Q: What does HSE06 give for K₂HgPu₃O₁₂ in C2/m?
A: The calculated minimum direct energy gap is 2.74 eV.

Q: What does r²SCAN give for hexagonal plutonium trihydride in P6₃/mmc?
A: The formation energy per atom is -0.59 eV atom⁻¹.
Measurements on PuH3 (phase not stated) find a formation enthalpy of -33 kcal/mol, or -0.358 eV/atom (298 K).

Q: What does r²SCAN give for Ti₁₀CoSnSb₄ in I422 (remark: metallic, and in good metals electrons carry most of the heat)?
A: The Pugh's ratio B/G is 1.86, the longitudinal wave speed c_L is 5.71 km s⁻¹, the transverse wave speed c_T is 3.20 km s⁻¹, the average sound velocity is 3.56 km s⁻¹, the T_Debye is 405 K and the κ_ph,min is 0.99 W m⁻¹ K⁻¹.

Q: What does r²SCAN give for La2PdCu4Ga3 in P-4m2?
A: The hyperbolic bandwidth is 0.00 eV and the average interband contribution to Im(ε) in the 800–2500 nm range is 40.

Q: What does r²SCAN+rVV10 give for KMgInCl6 in P-31c?
A: The Mg quadrupolar coupling magnitude is 0.108 MHz, the Mg NQR frequency ν_NQR (highest line) is 0.032 MHz, the principal EFG component V_zz at the In site is 0.30 ×10²¹ V/m², the In quadrupolar asymmetry parameter η_Q is 0.00, the In quadrupolar coupling magnitude is 5.68 MHz and the In NQR frequency ν_NQR (highest line) is 0.947 MHz.

Task: estimate the HSE06 result for NaGaPo₂ in I4/mcm.
Answer: calculated VBM–CBM gap 0.30 eV

Q: What does r²SCAN give for Ta4NiP in I422?
A: The shear modulus G is 145 GPa, the elastic modulus (E) is 363 GPa, the lateral contraction ratio ν is 0.25, the density is 14.6 g/cm³, the bulk modulus under hydrostatic loading is 242 GPa and the A_U is 0.03.

Q: What does r²SCAN give for Sr3NiOs2O9 in P-3m1?
A: The mean-field transition temperature T_MF is 881 K.